Computed values

GGA-PBEsol gives In2Al2AsBi3 (R3m) an average volume per atom of 32 Å3/atom.
PBE0 predicts that Mg2ZnCdHf2O8 (Imm2, no. 44) (using the Mg2ZnCdPt2O8 cell parameters) (remark: without LO-TO splitting) has a highest Γ-point phonon frequency of 750 cm-1.
r²SCAN predicts that RbLiZnF6 (P312, no. 149) (uniaxially strained by -0.75% along [0001]) has a frequency of the lowest Γ-point optical mode (negative values denote imaginary frequencies) of 62.57 cm-1.
LDA predicts that Cs2Li4Br3Cl3 (I222) has a calculated band-gap energy of 4.9 eV.
MACE-MPA-0 (machine-learned potential) gives Cd2YAsO6 (R3, no. 146) an elastic modulus C44 of 68.74 GPa, a Poisson's ratio (Voigt–Reuss–Hill average) of 0.295, a longitudinal wave speed c_L in a polycrystal of 6.079 km/s, a polycrystalline shear wave velocity of 3.278 km/s and a θ_D from the mean sound velocity of 467.5 K.
r²SCAN predicts that SnSi4C5 (I-4m2, no. 119) has a Voigt–Reuss–Hill shear modulus of 168.3 GPa, a Hill Young's modulus E_H of 396.7 GPa, an elastic modulus C11 of 470.1 GPa, an elastic modulus C12 of 22.64 GPa and an elastic modulus C13 of 126.4 GPa.
GGA-PBEsol predicts that 9R-BaRuO3 (R-3m) has a frequency of the lowest Γ-point optical mode (negative values denote imaginary frequencies) of 53.34 cm-1.
WC predicts that BaIr2Co (R3m, no. 160) (remark: doubtful: it includes the strain energy of another functional's geometry) has a formation energy of 0.0 eV per atom.